DFT results

| crystal | space group | case | theory | remark | result |
|---|---|---|---|---|---|
| 2H-WS2 | - | F dopant on a S site (F(S)) | G₀W₀@r2SCAN + r2SCAN+rVV10 relaxation energies | not converged with the cell's size; not checked against measurements | (0/+) defect level above the top of the valence band 0.76 eV; (−/0) defect level above the top of the valence band 1.37 eV |
| selenium vacancy in free-standing single-layer InSe | - | - | dielectric-dependent range-separated hybrid r2SCAN | such values missed their lab check | (−/0) defect level above the top of the valence band 2.60 eV; (−/0) defect level below the bottom of the conduction band 0.58 eV; position of the 0/-1 defect transition level relative to E_vac -4.35 eV; (2−/−) defect level above the top of the valence band 3.35 eV; (2−/−) defect level below the bottom of the conduction band -0.17 eV; position of the -1/-2 defect transition level relative to E_vac -3.60 eV |
| Ge4 S1 Se3 | P-1 | Al interstitial (Al(i)), chemically ordered alloy | DD-RSH-CAM | a lower state may be missing; this method missed its lab check | (+/3+) defect level above the top of the valence band 0.46 eV; (+/3+) defect level below the bottom of the conduction band 0.95 eV |
| alpha-Si3N4 | P31c | interstitial Pd | G₀W₀@r2SCAN + r2SCAN relaxation energies | a lower state may be missing; less sure for a partly filled d or f shell; the host's gap may be too narrow; not converged with the cell's size; not checked against measurements | (0/+) defect level above the top of the valence band 2.59 eV; (2−/0) defect level above the top of the valence band 5.70 eV |
| diamond cubic Si | Fd-3m | Mg on Si's site, net spin 2 μB at charge 0 and 1 μB at charge -1 | HSE06 | the spin is unsure | (−/0) defect level above the top of the valence band 0.46 eV; (−/0) defect level below the bottom of the conduction band 0.68 eV |
| wurtzite AlN | P63mc | P dopant on a N site (P(N)), lowest-energy structure taken separately for each charge | DD-r2SCAN | not checked against measurements | (0/+) defect level above the top of the valence band 1.44 eV; pressure coefficient of the energy separation from the VBM up to the (+1/0) level 7 meV/GPa; ∂(E_CBM − ε(+1/0))/∂P 37 meV/GPa |
| anosovite-type Ta3N5 | - | As interstitial (As(i)) | r2SCAN with HSE06 band edges | a lower state may be missing | (+/3+) defect level above the top of the valence band 1.67 eV; (+/3+) defect level below the bottom of the conduction band 0.60 eV; (−/+) defect level above the top of the valence band 2.06 eV; (−/+) defect level below the bottom of the conduction band 0.21 eV |
| zinc-blende AlP | F-43m | Cl interstitial (Cl(i)) | r2SCAN with HSE06 band edges | a lower state may be missing | (−/+) defect level above the top of the valence band 1.55 eV; (−/+) defect level below the bottom of the conduction band 0.73 eV |
| rhombohedral BaTiO3 | R3m | C dopant on an O site (C(O)) | DD-RSH-CAM | a charge may not be stable | (+/4+) defect level above the top of the valence band 3.45 eV; (+/4+) defect level below the bottom of the conduction band 1.85 eV |
| N on O's site in amorphous In-Zn oxide (In:Zn = 1:3) | - | at an O site originally bonded to Zn at 1.95 Å, Zn at 1.98 Å, Zn at 2.01 Å, In at 2.22 Å | HSE06 | a learned potential made the glass; not checked against measurements, and a related check on crystals missed; one site in one model | (−/+) defect level above the top of the valence band 0.94 eV |
| cubic BAs | - | Sn dopant on a B site (Sn(B)) | HSE06 + a hydrogenic model with r2SCAN's band mass | this method missed its lab check | (0/+) defect level above the top of the valence band 1.78 eV; (0/+) defect level below the bottom of the conduction band 0.05 eV |
| anatase TiO2 | I41/amd | Be on Ti's site | r2SCAN with HSE06 band edges | the host's gap is unsure; the carriers probably lie mostly on the host's atoms | (+/4+) defect level above the top of the valence band 1.03 eV; (+/4+) defect level below the bottom of the conduction band 2.60 eV |
| Al7 In1 N8 | Cm | P interstitial (P(i)), chemically ordered alloy | DD-RSH-CAM | a lower state may be missing; this method missed its lab check | (+/3+) defect level above the top of the valence band 2.50 eV; (+/3+) defect level below the bottom of the conduction band 2.73 eV; (0/+) defect level above the top of the valence band 2.60 eV; (0/+) defect level below the bottom of the conduction band 2.62 eV; (−/0) defect level above the top of the valence band 3.67 eV; (−/0) defect level below the bottom of the conduction band 1.56 eV |
| Hf1 O4 Zr1 | P21 | Ga dopant on a Zr site (Ga(Zr)), chemically ordered alloy | r2SCAN with HSE06 band edges | may be too deep; the host's gap may be too narrow; the carriers probably lie mostly on the host's atoms; this method missed its lab check | (−/+) defect level above the top of the valence band 1.05 eV; (−/+) defect level below the bottom of the conduction band 4.66 eV |
| α-Al2O3 | R-3c | Zr on Al's site, in its lowest form at each charge | DD-r2SCAN | not checked against measurements | (−/0) defect level above the top of the valence band 8.53 eV; pressure coefficient of the energy separation from the VBM up to the (0/-1) level 16 meV/GPa; ∂(E_CBM − ε(0/-1))/∂P 35 meV/GPa |
| alpha-quartz SiO2 | P3221 | O–H defect pair (O(i)–H(i)), total spin moment of 0 μB in the +1 charge state and 1 μB in the 0 charge state, with a metastable structure in the 0 charge state | r2SCAN | this method missed its lab check | (0/+) defect level above the top of the valence band 1.28 eV; (0/+) defect level below the bottom of the conduction band 5.33 eV |
| baddeleyite-type HfO2 | - | vacancy–In defect pair (V(O)–In(Hf)), oxygen site having 3 hafnium neighbours, mean distance 2.08 Å, excess of spin-up over spin-down worth 0 μB at charge -1 and 1 μB at charge -2 | HISS | this method missed its lab check | (2−/−) defect level above the top of the valence band 6.22 eV; (2−/−) defect level below the bottom of the conduction band 0.35 eV |
| rhombohedral GeTe | - | Hf dopant on a Ge site (Hf(Ge)) | r2SCAN+rVV10 with HSE06 band edges + a hydrogenic model with r2SCAN's band mass | spin-orbit coupling matters here, and is left out; less sure for a partly filled d or f shell; this method missed its lab check | (+/2+) defect level above the top of the valence band 0.72 eV; (+/2+) defect level below the bottom of the conduction band 0.00 eV; (0/+) defect level above the top of the valence band 0.72 eV; (0/+) defect level below the bottom of the conduction band 0.00 eV |
| alpha-quartz GeO2 | P3121 | interstitial Mo | G₀W₀@r2SCAN + r2SCAN relaxation energies | a lower state may be missing; less sure for a partly filled d or f shell; an unsure finite-size correction; the host's gap may be too narrow; not converged with the cell's size; not checked against measurements | (2+/3+) defect level above the top of the valence band 3.32 eV; (+/2+) defect level above the top of the valence band 3.75 eV |
| wurtzite CdSe | P63mc | Hf dopant on a Cd site (Hf(Cd)) | r2SCAN+rVV10 with HSE06 band edges + a hydrogenic model with r2SCAN's band mass | spin-orbit coupling matters here, and is left out; less sure for a partly filled d or f shell | (+/2+) defect level above the top of the valence band 1.52 eV; (+/2+) defect level below the bottom of the conduction band 0.07 eV; (0/+) defect level above the top of the valence band 1.57 eV; (0/+) defect level below the bottom of the conduction band 0.02 eV |
| Ga1 In1 O4 Zn1 | R3m | Br dopant on an O site (Br(O)), lattice site of multiplicity 3 and Wyckoff letter a, bonded to 1 Ga and 3 Zn, bond lengths averaging 1.98 Å | DD-RSH-CAM + a hydrogenic model with r2SCAN's band mass | the host's gap may be too wide; this method missed its lab check | (0/+) defect level above the top of the valence band 4.44 eV; (0/+) defect level below the bottom of the conduction band 0.03 eV |
| same-side S divacancy in free-standing single-layer 1T-ZrS2 | - | - | rev-vdW-DF2 | a shallow level, mostly set by the cell's size; depends on the cell's size; such values missed their lab check | (0/+) defect level above the top of the valence band 0.93 eV; (0/+) defect level below the bottom of the conduction band 0.21 eV; position of the +1/0 defect transition level relative to E_vac -5.67 eV |
| an adatom of In on free-standing monolayer 1T-SnS2 | - | - | r2SCAN+rVV10 + spin-orbit coupling | a shallow level, mostly set by the cell's size; depends on the cell's size; such values missed their lab check | (0/+) defect level above the top of the valence band 1.53 eV; (0/+) defect level below the bottom of the conduction band 0.42 eV; position of the +1/0 defect transition level relative to E_vac -5.58 eV |
| extra Au atom on the surface of free-standing pentagonal monolayer PdSe2 | - | - | dielectric-dependent range-separated hybrid r2SCAN | such values missed their lab check | (0/+) defect level above the top of the valence band 0.58 eV; (0/+) defect level below the bottom of the conduction band 2.22 eV; position of the +1/0 defect transition level relative to E_vac -5.72 eV; (−/0) defect level above the top of the valence band 1.62 eV; (−/0) defect level below the bottom of the conduction band 1.19 eV; position of the 0/-1 defect transition level relative to E_vac -4.68 eV |